Calculated properties

Compound & System & Method & Remark & Result \\
\hline
reaction Ru(acac)(CO)2* → Ru(acac)(CO)* + CO* on Ru/Si-terminated CsCl-type RuSi(110) & acac: acetylacetonate & harmonic transition-state theory on r²SCAN+rVV10//rev-vdW-DF2 & the same calculation in rev-vdW-DF2 missed its lab check on barriers & log10 of the rate constant of the forward reaction in s⁻¹ at 200 °C 6.9; log10 of the rate constant of the forward reaction in s⁻¹ at 300 °C 8.1; log10 of the rate constant of the forward reaction in s⁻¹ at 400 °C 9.0; lg(k$_{rev}$/s⁻¹) at 300 °C, site-normalised, unit coverages 6.2 \\
the reaction Ta(N(CH3)2)3(NH3)* → Ta(N(CH3)2)3(NH2)* + H* on N-terminated ε-TaN(10-11) & - & harmonic transition-state theory on optB88-vdW//rev-vdW-DF2 & the same calculation in rev-vdW-DF2 missed its lab check on barriers & log10 of the rate constant of the forward reaction in s⁻¹ at 200 °C 9.6; log10 of the rate constant of the forward reaction in s⁻¹ at 300 °C 10.2; log10 of the rate constant of the forward reaction in s⁻¹ at 400 °C 10.7; lg(k$_{rev}$/s⁻¹) at 300 °C, site-normalised, unit coverages -5.0 \\
Al(N(CH$_3$)$_3$)* → Al* + N(CH$_3$)$_3$* on Al/Ni-terminated NiAl(110) & - & harmonic transition-state theory on RPBE//rev-vdW-DF2 & - & log10 of the rate constant of the forward reaction in s⁻¹ at 200 °C 4.6; log10 of the rate constant of the forward reaction in s⁻¹ at 300 °C 6.2; log10 of the rate constant of the forward reaction in s⁻¹ at 400 °C 7.4; lg(k$_{rev}$/s⁻¹) at 300 °C, site-normalised, unit coverages 11.8 \\
reaction Ta(CH$_3$)$_3$Cl$_2$* + H* → Ta(CH$_3$)$_3$Cl* + HCl* on Si-terminated TaSi$_2$(10$\bar{1}$2) & - & harmonic transition-state theory on rev-vdW-DF2 & this method missed its lab check on barriers & common logarithm of the rate constant of the forward reaction in s⁻¹ per site, at 200 °C and unit coverages -0.7; common logarithm of the rate constant of the forward reaction in s⁻¹ per site, at 300 °C and unit coverages 1.8; common logarithm of the rate constant of the forward reaction in s⁻¹ per site, at 400 °C and unit coverages 3.5; lg(k$_{rev}$/s⁻¹) at 300 °C, site-normalised, unit coverages 9.2 \\
reaction Ti(CH3CH(CH2)CH3)F3* → Ti(CH3C(CH2)CH3)F3* + H* on Al-terminated γ-TiAl(110) & - & harmonic transition-state theory on r²SCAN+rVV10//rev-vdW-DF2 & the same calculation in rev-vdW-DF2 missed its lab check on barriers; the barrier may be too low, as DFT didn't follow the whole path; the slab's lower magnetic state isn't used & log10 of the rate constant of the forward reaction in s⁻¹ at 200 °C 8.3; log10 of the rate constant of the forward reaction in s⁻¹ at 300 °C 9.2; log10 of the rate constant of the forward reaction in s⁻¹ at 400 °C 9.8; lg(k$_{rev}$/s⁻¹) at 300 °C, site-normalised, unit coverages 9.6 \\
step in which adsorbed AlH$_3$ and adsorbed CuI react to give adsorbed AlH$_3$I and adsorbed Cu on Al-terminated θ-CuAl$_2$(001) & - & harmonic transition-state theory on RPBE//rev-vdW-DF2 & - & common logarithm of the rate constant of the forward reaction in s⁻¹ per site, at 200 °C and unit coverages 6.6; common logarithm of the rate constant of the forward reaction in s⁻¹ per site, at 300 °C and unit coverages 7.7; common logarithm of the rate constant of the forward reaction in s⁻¹ per site, at 400 °C and unit coverages 8.5 \\
elementary step AlFI$_2$* → AlFI* + I* at the Al/Ir-terminated (110) surface of IrAl & - & harmonic transition-state theory on r²SCAN+rVV10//rev-vdW-DF2 & the same calculation in rev-vdW-DF2 missed its lab check on barriers & log10 of the rate constant of the forward reaction in s⁻¹ at 200 °C 12.3; log10 of the rate constant of the forward reaction in s⁻¹ at 300 °C 12.3; log10 of the rate constant of the forward reaction in s⁻¹ at 400 °C 12.4; lg(k$_{rev}$/s⁻¹) at 300 °C, site-normalised, unit coverages 11.7; log10 of the reactive sticking coefficient at 300 °C 0.0 \\
CH$_3$C(CH$_2$)NC(CH$_3$)NC(CH$_2$)CH$_3$* → CH$_3$C(CH$_2$)NC(CH$_3$)NCCH$_3$* + CH$_2$* over Ni-terminated δ-Ni$_2$Si (100) (b < a < c) & - & harmonic transition-state theory on optB88-vdW//rev-vdW-DF2 & the same calculation in rev-vdW-DF2 missed its lab check on barriers & log10 of the rate constant of the forward reaction in s⁻¹ at 200 °C -3.1; log10 of the rate constant of the forward reaction in s⁻¹ at 300 °C -0.2; log10 of the rate constant of the forward reaction in s⁻¹ at 400 °C 1.9; lg(k$_{rev}$/s⁻¹) at 300 °C, site-normalised, unit coverages 9.1 \\
CH$_3$* → CH$_2$* + H* on the Sc/Si-terminated ScSi(010) surface (lattice constants c < a < b) & - & harmonic transition-state theory on optB88-vdW//rev-vdW-DF2 & the same calculation in rev-vdW-DF2 missed its lab check on barriers; the program warned about an electronic state & log10 of the rate constant of the forward reaction in s⁻¹ at 200 °C -3.1; log10 of the rate constant of the forward reaction in s⁻¹ at 300 °C -0.4; log10 of the rate constant of the forward reaction in s⁻¹ at 400 °C 1.6; lg(k$_{rev}$/s⁻¹) at 300 °C, site-normalised, unit coverages 4.3 \\
F atom transfer from adsorbed SiF$_3$N(CH$_3$)$_2$ to the Si-terminated Mo$_3$Si(110) surface, leaving SiF$_2$N(CH$_3$)$_2$* & - & harmonic transition-state theory on optB88-vdW//rev-vdW-DF2 & the same calculation in rev-vdW-DF2 missed its lab check on barriers; the barrier may be too low, as DFT didn't follow the whole path; DFT didn't follow the whole path & log10 of the rate constant of the forward reaction in s⁻¹ at 200 °C 6.2; log10 of the rate constant of the forward reaction in s⁻¹ at 300 °C 7.0; log10 of the rate constant of the forward reaction in s⁻¹ at 400 °C 7.5; lg(k$_{rev}$/s⁻¹) at 300 °C, site-normalised, unit coverages 1.7; log10 of the reactive sticking coefficient at 300 °C -4.8 \\
CCHCHCHCHC* + O* -> CCHCHCHCC* + OH* on Ir (111) & - & harmonic transition-state theory on optB88-vdW//rev-vdW-DF2 & the same calculation in rev-vdW-DF2 missed its lab check on barriers & common logarithm of the rate constant of the forward reaction in s⁻¹ per site, at 200 °C and unit coverages -3.7; common logarithm of the rate constant of the forward reaction in s⁻¹ per site, at 300 °C and unit coverages -0.6; common logarithm of the rate constant of the forward reaction in s⁻¹ per site, at 400 °C and unit coverages 1.6; lg(k$_{rev}$/s⁻¹) at 300 °C, site-normalised, unit coverages 3.3 \\
reaction EtCpH* → (EtCp)* + H* on Si-terminated NiSi2(111) & EtCpH: 1-ethylcyclopentadiene & harmonic transition-state theory on optB88-vdW//rev-vdW-DF2 & the same calculation in rev-vdW-DF2 missed its lab check on barriers & log10 of the rate constant of the forward reaction in s⁻¹ at 200 °C 4.3; log10 of the rate constant of the forward reaction in s⁻¹ at 300 °C 6.0; log10 of the rate constant of the forward reaction in s⁻¹ at 400 °C 7.3; lg(k$_{rev}$/s⁻¹) at 300 °C, site-normalised, unit coverages 5.3; log10 of the reactive sticking coefficient at 300 °C -0.3 \\